Simulation summary

ordered Ga0.8Al0.2P (I-4m2, No. 119) was studied in DFT-PBEsol (remark: doubtful), where its index of refraction n for 193 nm light equals 1.132. Within DFT-HSE06, TiAl8 (I4/mmm, No. 139) is found to have a lowest optical-branch frequency at the BZ center (negative for an imaginary mode) of 120.6 1/cm. SrNi2O6 (P-31m, No. 162) (constrained to the SrPt2O6 lattice) was studied in TM, where its DOS near EF (about ±0.2 eV) equals 0.946 states/eV per atom, its spin polarisation in the vicinity of the Fermi level equals -99.68 % and its largest local spin magnetic moment μ_spin equals 0.225 μ_B. Within DFT-r2SCAN, Co2Ni3Pt5Cu6 (P1) (P1 order with 59% unlike pairs) is found to have a calculated band-gap energy of 0.00 eV. YPd5Al4 (P4/mmm, No. 123) (constrained to the ScPd5Al4 lattice) was studied in r2SCAN+SOC (remark: doubtful), where its DOS near EF (about ±0.2 eV) equals 0.353 states/eV per atom. Within PET-OMat-S (machine-learned potential), Sc4Zr2Al2SiC (I4/mmm, No. 139) (-3.6% axial strain in the [100] direction) is found to have a mean atomic volume of 20.7 Å3/atom. Ba4Mg3Cu (P4/mmm, No. 123) was studied in rMS-RPBEl, where its DOS near EF (about ±0.2 eV) equals 0.987 states/eV per atom. Within GAM, SrV10O15 (Cmce) (+3% uniaxial strain along [010]) is found to have a magnetic moment per atom of 0.85 Bohr magnetons per atom. Within DFT-PBEsol, Ag2MnSeO6 (R3) (spins up-up-down) is found to have a mean distance to the closest neighbouring atom of 1.940 angstrom. TiAg (R-3m, No. 166) was studied in r2SCAN-L, where its DOS near EF (about ±0.2 eV) equals 1.397 states/eV per atom, its average Fermi velocity equals 3.033 10⁵ m/s and its ΔE relative to P4/mmm equals 45.34 meV per atom. Within DFT-HSE06, Ti2N2Te (P-3m1, No. 164) (remark: without LO-TO splitting) is found to have a maximum zone-center phonon frequency (no LO-TO splitting) of 583 1/cm. Within PET-OMat-S+D3(BJ) (machine-learned potential), HfZr2Se6 (P-31c, No. 163) is found to have an arithmetic mean of the Voigt and Reuss shear moduli of 28.99 GPa, an isotropic Young's modulus in the Voigt–Reuss–Hill (VRH) scheme of 70.44 GPa, a maximum phonon frequency at Γ (simulation cell) of 257.0 1/cm, a relative energy vs. the P-31m ordering with 67% heteroatomic pairs of -0.058 meV per atom and a νH of 0.215. Li2HgSnSSe3 (Cm) was studied in rev-vdW-DF2, where its calculated band-gap energy equals 0.89 eV. YO2 (P42/mnm, No. 136) was studied in DFT-r2SCAN, where its DOS near EF (about ±0.2 eV) equals 1.774 states/eV per atom and its ΔE relative to C2/m equals 560.0 meV per atom. GeF4 (C2/c) (+3% biaxial strain in the (010) plane) was studied in HSE06+D3, where its calculated minimum direct band gap equals 8.382 eV, its E(ε) − E(0) equals -0.131 meV per atom and its average in-plane stress (tensile positive) equals 0.424 GPa. Within DFT-PBEsol, Ga5Al3PSb7 (Pmm2) (remark: doubtful: the gap is so narrow that the bands may be inverted) is found to have an average electron effective mass of 0.12 m₀. Within SCAN, Ga2ScAlO6 (C2/m, No. 12) is found to have an average electron effective mass of 0.37 m₀. Within DFT-HSE06, WAu5 (Cmmm, No. 65) is found to have a formation energy of 0.46 eV atom⁻¹. Within PET-OMat-S (machine-learned potential), W4CuAgGa2 (Pm, No. 6) is found to have a bulk modulus B0 of 157 GPa. Within SOGGA, NbCu2Al (Fm-3m) (remark: without LO-TO splitting) is found to have a maximum zone-center phonon frequency (no LO-TO splitting) of 280 1/cm. Within DFT-PBEsol, Na2GaBO4 (I-4, No. 82) is found to have a mean atomic volume of 10.7 Å3/atom. Within MN12-SX, Ba3Ta2CrO9 (P-3m1, No. 164) is found to have a magnetic moment per atom of 0.13 Bohr magnetons per atom. Within DFT-PBEsol, HAlSO5 (C2/c, No. 15) is found to have a formation energy of -1.97 eV atom⁻¹. Within DFT-r2SCAN, V4WC4P (R-3m, No. 166) is found to have a C33 of 451.0 GPa, a C44 of 104.6 GPa, a νH of 0.305, a longitudinal wave velocity of the polycrystalline aggregate of 7.590 km/s, a polycrystalline shear wave velocity of 4.017 km/s and a Debye temperature derived from elastic moduli of 617.0 K.